Within PBEsol, CGaMo2 MAX phase (ε_[1-100] = -2%, uniaxial) is found to have a near-Fermi-level density of states (DOS, window half-width ≈ 0.2 eV) of 0.540 states/eV per atom, a strain energy Es of 3.712 meV/atom and a uniaxial stress (+ tensile, − compressive) of -4.701 GPa.
N3Sc2Ti (P-3m1) was studied in WC, where its near-Fermi-level density of states (DOS, window half-width ≈ 0.2 eV) equals 0.230 states/eV per atom.
Within LAK, rocksalt HfN (shear strain of +1.8% between the [110] and [001] directions) is found to have a near-Fermi-level density of states (DOS, window half-width ≈ 0.2 eV) of 0.298 states/eV per atom, an average band velocity magnitude at EF of 10.95 10⁵ m/s, a strain energy Es of 1.440 meV/atom and a τ_shear of 2.044 GPa.
SbScSe (P4/nmm) was studied in rSCAN, where its near-Fermi-level density of states (DOS, window half-width ≈ 0.2 eV) equals 0.424 states/eV per atom.
Within LDA, Co2Si (Fm-3m) is found to have a near-Fermi-level density of states (DOS, window half-width ≈ 0.2 eV) of 1.607 states/eV per atom, an average band velocity magnitude at EF of 2.814 10⁵ m/s, a highest spin moment of any atom of 0.000 μB and a spin polarization near EF of -23.83 %.
HfRhAu2 (P4/mmm) was studied in r2SCAN, where its near-Fermi-level density of states (DOS, window half-width ≈ 0.2 eV) equals 0.793 states/eV per atom and its average band velocity magnitude at EF equals 2.863 10⁵ m/s.
Within WC, CoPt8 (I4/mmm) (+1.5% biaxial strain in the (001) plane) is found to have a near-Fermi-level density of states (DOS, window half-width ≈ 0.2 eV) of 1.403 states/eV per atom, a spin polarization near EF of -33.34 % and a highest spin moment of any atom of 2.145 μB.
BaO2V (R-3m) was studied in PBEsol+SOC (remark: not the ground state), where its near-Fermi-level density of states (DOS, window half-width ≈ 0.2 eV) equals 1.107 states/eV per atom, its highest spin moment of any atom equals 2.218 μB and its maximum absolute local orbital moment equals 0.064 μB.
N2Ru (Pnnm) was studied in LDA, where its near-Fermi-level density of states (DOS, window half-width ≈ 0.2 eV) equals 0.384 states/eV per atom.
CdI2-type Te2Zr was studied in BEEF-vdW, where its near-Fermi-level density of states (DOS, window half-width ≈ 0.2 eV) equals 0.302 states/eV per atom and its average band velocity magnitude at EF equals 4.166 10⁵ m/s.
Within optPBE-vdW, AlIn2Sb3 (Cm) is found to have a near-Fermi-level density of states (DOS, window half-width ≈ 0.2 eV) of 0.441 states/eV per atom.
Within SCAN, Cd3SnSeTe3 (P4/mmm) is found to have a near-Fermi-level density of states (DOS, window half-width ≈ 0.2 eV) of 0.211 states/eV per atom.
Within r2SCAN-L, InPt3 (Cmmm) is found to have a near-Fermi-level density of states (DOS, window half-width ≈ 0.2 eV) of 0.530 states/eV per atom and an average band velocity magnitude at EF of 4.307 10⁵ m/s.
NiPdSn4 (P4/mmm) was studied in LDA (VWN), where its near-Fermi-level density of states (DOS, window half-width ≈ 0.2 eV) equals 0.455 states/eV per atom.
CTiV (Pmn21) was studied in r2SCAN+SOC, where its near-Fermi-level density of states (DOS, window half-width ≈ 0.2 eV) equals 0.497 states/eV per atom.
HfPt2Te6 (R-3) was studied in rev-vdW-DF2, where its near-Fermi-level density of states (DOS, window half-width ≈ 0.2 eV) equals 0.294 states/eV per atom, its shear modulus (VRH average) equals 14.55 GPa, its Hill-averaged Young's modulus equals 37.52 GPa, its elastic stiffness c11 equals 85.31 GPa, its elastic stiffness c12 equals 30.65 GPa and its elastic stiffness c13 equals 21.44 GPa.
Fe2NiPb (F-43m) was studied in PBEsol+SOC, where its near-Fermi-level density of states (DOS, window half-width ≈ 0.2 eV) equals 0.679 states/eV per atom, its highest spin moment of any atom equals 2.790 μB and its maximum absolute local orbital moment equals 0.070 μB.
Within PBEsol, CaHgNi4 (F-43m) is found to have a near-Fermi-level density of states (DOS, window half-width ≈ 0.2 eV) of 1.238 states/eV per atom, a spin polarization near EF of -6.10 %, a shear modulus (VRH average) of 63.54 GPa, a Hill-averaged Young's modulus of 164.9 GPa, an elastic stiffness c11 of 208.5 GPa and an elastic stiffness c12 of 99.65 GPa.
Within PBEsol, V2Al (Cmcm) (+2% biaxial strain in the (010) plane) is found to have a near-Fermi-level density of states (DOS, window half-width ≈ 0.2 eV) of 0.969 states/eV per atom, a strain energy Es of 5.932 meV/atom and a mean in-plane stress σ∥ (positive = tensile) of 3.371 GPa.
AsB3Bi4In2 (R3m) was studied in r2SCAN, where its near-Fermi-level density of states (DOS, window half-width ≈ 0.2 eV) equals 0.345 states/eV per atom.
Within r2SCAN+rVV10+SOC, CuGaIrPt (F-43m) is found to have a near-Fermi-level density of states (DOS, window half-width ≈ 0.2 eV) of 0.352 states/eV per atom and an average band velocity magnitude at EF of 5.825 10⁵ m/s.
Within r2SCAN, HfNbCu2Si4 (P4mm) (on the lattice of TiNbCu2Si4) is found to have a near-Fermi-level density of states (DOS, window half-width ≈ 0.2 eV) of 0.178 states/eV per atom.
PtRhTaZn (I-4m2) was studied in vdW-DF, where its near-Fermi-level density of states (DOS, window half-width ≈ 0.2 eV) equals 0.447 states/eV per atom and its average band velocity magnitude at EF equals 2.730 10⁵ m/s.
Fe5Ga (C2/m) (ε_[010] = +2.4%, uniaxial) was studied in PBEsol+SOC, where its near-Fermi-level density of states (DOS, window half-width ≈ 0.2 eV) equals 0.587 states/eV per atom, its highest spin moment of any atom equals 2.342 μB and its maximum absolute local orbital moment equals 0.062 μB.
ScPtLi2 (P4/mmm) (at 10 GPa) was studied in LDA, where its near-Fermi-level density of states (DOS, window half-width ≈ 0.2 eV) equals 0.525 states/eV per atom and its average band velocity magnitude at EF equals 4.460 10⁵ m/s.
Nb5Ru (P4/mmm) was studied in HSE06, where its near-Fermi-level density of states (DOS, window half-width ≈ 0.2 eV) equals 0.671 states/eV per atom.
Cu3NbTaW (Pm) was studied in PBEsol, where its near-Fermi-level density of states (DOS, window half-width ≈ 0.2 eV) equals 0.733 states/eV per atom, its shear modulus (VRH average) equals 64.36 GPa, its Hill-averaged Young's modulus equals 175.1 GPa, its free-carrier plasma energy averaged over all directions equals 5.366 eV, its orientationally averaged ρλ figure of merit equals 8.488 10⁻¹⁶ Ω m² and its Poisson's ratio (Voigt–Reuss–Hill average) equals 0.360.
RhCu5 (P4/mmm) was studied in SG4, where its near-Fermi-level density of states (DOS, window half-width ≈ 0.2 eV) equals 0.678 states/eV per atom.
La4SnP (P4/mmm) was studied in r2SCAN, where its near-Fermi-level density of states (DOS, window half-width ≈ 0.2 eV) equals 0.823 states/eV per atom, its free-carrier plasma energy averaged over all directions equals 2.730 eV, its basal-plane Drude plasma energy ħω_p equals 2.746 eV, its free-carrier plasma energy in the c direction equals 2.697 eV, its orientationally averaged ρλ figure of merit equals 23.76 10⁻¹⁶ Ω m² and its in-plane ρλ product equals 23.71 10⁻¹⁶ Ω m².
Within LDA, CaP2Ru2 (I4/mmm) (lattice fixed to that of CaCo2P2) is found to have a near-Fermi-level density of states (DOS, window half-width ≈ 0.2 eV) of 0.361 states/eV per atom.
Within rev-vdW-DF2, InSb3P2As2 (Cm) (on the lattice of InGa3P2As2) is found to have a near-Fermi-level density of states (DOS, window half-width ≈ 0.2 eV) of 0.380 states/eV per atom.
Within r2SCAN+rVV10, Se4Sn2Te2Zr (P3m1) is found to have a near-Fermi-level density of states (DOS, window half-width ≈ 0.2 eV) of 0.140 states/eV per atom.